With HSE06, we obtain for trigonal TaNbSi3C5 (P3m1, trigonal) (-1% uniaxial strain along [1-100]) a DOS near E_F (about ±0.2 eV) of 0.218 states/eV per atom.

Calculations on B2 RhAl (Pm-3m) with LDA yield a DOS near E_F (about ±0.2 eV) of 0.308 states/eV per atom and a Fermi-surface average of v_F of 5.262 10⁵ m/s.

Calculations on monoclinic platinum silicide (C2/m, monoclinic) with HSE06 yield a DOS near E_F (about ±0.2 eV) of 0.203 states/eV per atom.

With HSE06, we obtain for tetragonal Y4Hf3 (I4/mmm, tetragonal) (+3% biaxial strain in the (001) plane) (remark: doubtful: the average over energy may be far from the value at the Fermi level itself, and can even change the other way) a DOS near E_F (about ±0.2 eV) of 1.223 states/eV per atom.

Calculations on rhombohedral V5W2 (R-3m, rhombohedral) with HSE12s+SOC yield a DOS near E_F (about ±0.2 eV) of 0.995 states/eV per atom.

With LDA, we obtain for hexagonal TiFeSb (P63mc, hexagonal) a DOS near E_F (about ±0.2 eV) of 0.991 states/eV per atom, a spin polarisation of the electronic states near the Fermi level of -28.62 %, a maximum local spin moment of 0.737 μ_B, a magnetocrystalline anisotropy K per atom (K > 0 for an easy axis) of -0.012 meV per atom, a magnetocrystalline anisotropy energy per unit volume (positive values favor an easy axis) of -0.123 MJ/m³ and an orbital magnetic moment of the most magnetic element of 0.037 μ_B.

Calculations on orthorhombic Au6InSn (Cmmm, orthorhombic) with AM05 yield a DOS near E_F (about ±0.2 eV) of 0.372 states/eV per atom.

With PBEsol, we obtain for tetragonal KCeRu2O6 (P4/mmm, tetragonal) a DOS near E_F (about ±0.2 eV) of 1.022 states/eV per atom and a spin polarisation of the electronic states near the Fermi level of 43.62 %.